DFT results

T′-phase praseodymium cuprate, (001)-plane biaxial strain: +2.4% by PET-OMat-S (machine-learned potential) => E<sub>strained</sub> − E<sub>unstrained</sub> 15.78 meV per atom, half-trace of the in-plane stress tensor (compression negative) 7.145 GPa
PtNi7Si8 (Cm), +3% uniaxial strain along [010] by MACE-MPA-0 (machine-learned potential) => E<sub>strained</sub> − E<sub>unstrained</sub> 1.981 meV per atom, longitudinal stress in uniaxial tension (+) or compression (−) 1.713 GPa
GeSi<sub>3</sub>O<sub>8</sub> (No. 12), uniaxial strain ∥ [001]: -1% by SevenNet-l3i5 (machine-learned potential) => E<sub>strained</sub> − E<sub>unstrained</sub> 0.707 meV per atom, longitudinal stress in uniaxial tension (+) or compression (−) -2.698 GPa
MgTaNbO<sub>6</sub> (No. 102), (001)-plane biaxial strain: +0.75% by PBEsol => E<sub>strained</sub> − E<sub>unstrained</sub> 1.101 meV per atom, half-trace of the in-plane stress tensor (compression negative) 2.392 GPa
Ge<sub>2</sub>Si<sub>3</sub>C<sub>5</sub> (No. 156), (0001)-plane biaxial strain: -1.5% by PET-OMat-S (machine-learned potential) => E<sub>strained</sub> − E<sub>unstrained</sub> 8.125 meV per atom, half-trace of the in-plane stress tensor (compression negative) -8.135 GPa
rock-salt scandium nitride, uniaxial strain ∥ [001]: +1% by PBE => E<sub>strained</sub> − E<sub>unstrained</sub> 1.069 meV per atom, longitudinal stress in uniaxial tension (+) or compression (−) 3.283 GPa
Pb6S3SeTe2 (C2/m), +0.5% biaxial strain in the (100) plane by LDA => E<sub>strained</sub> − E<sub>unstrained</sub> 0.490 meV per atom, half-trace of the in-plane stress tensor (compression negative) 0.562 GPa
MgZn<sub>3</sub>O<sub>4</sub> (No. 38), uniaxial strain ∥ [010]: -1.6% by PBEsol => E<sub>strained</sub> − E<sub>unstrained</sub> 1.157 meV per atom, longitudinal stress in uniaxial tension (+) or compression (−) -1.859 GPa
MgInAlO<sub>4</sub> (No. 160), uniaxial strain ∥ [0001]: +1.5% by SevenNet-l3i5 (machine-learned potential) => E<sub>strained</sub> − E<sub>unstrained</sub> 1.462 meV per atom, longitudinal stress in uniaxial tension (+) or compression (−) 2.730 GPa
BaPbTi<sub>2</sub>O<sub>6</sub> (No. 44), -1.5% biaxial strain in (001), no Poisson relaxation by r²SCAN => E<sub>strained</sub> − E<sub>unstrained</sub> 6.829 meV per atom, half-trace of the in-plane stress tensor (compression negative) -5.927 GPa
W<sub>2</sub>S<sub>3</sub>Se (No. 8), -1.5% uniaxial deformation along [010], cell otherwise fixed by PBE+D3(BJ) => E<sub>strained</sub> − E<sub>unstrained</sub> 3.364 meV per atom, longitudinal stress in uniaxial tension (+) or compression (−) -3.838 GPa
indium oxybromide (InOBr) (No. 59), +4.5% uniaxial deformation along [010], cell otherwise fixed by PET-OMat-S+D3(BJ) (machine-learned potential) => E<sub>strained</sub> − E<sub>unstrained</sub> 12.46 meV per atom, longitudinal stress in uniaxial tension (+) or compression (−) 3.859 GPa
ScInN<sub>2</sub> (No. 123), uniaxial strain ∥ [001]: -1% by r²SCAN => E<sub>strained</sub> − E<sub>unstrained</sub> 1.031 meV per atom, longitudinal stress in uniaxial tension (+) or compression (−) -2.572 GPa
monoclinic gallium(III) oxide, (100)-plane biaxial strain: +1% by PET-OMAD-S (machine-learned potential) => E<sub>strained</sub> − E<sub>unstrained</sub> 1.477 meV per atom, half-trace of the in-plane stress tensor (compression negative) 2.218 GPa
RbYS2 (R-3m), +2% biaxial strain in the (11-20) plane by r²SCAN => E<sub>strained</sub> − E<sub>unstrained</sub> 6.357 meV per atom, half-trace of the in-plane stress tensor (compression negative) 1.847 GPa
TaNbAsP (No. 44), +1% biaxial strain in (100), no Poisson relaxation by SevenNet-0 (machine-learned potential) => E<sub>strained</sub> − E<sub>unstrained</sub> 4.396 meV per atom, half-trace of the in-plane stress tensor (compression negative) 3.981 GPa